Computed values

Ti2Cu (Cmcm) was studied in r²SCAN, where its average Bader volume per Ti atom equals 14.1 Å³ and its average Bader volume per Cu atom equals 17.2 Å³.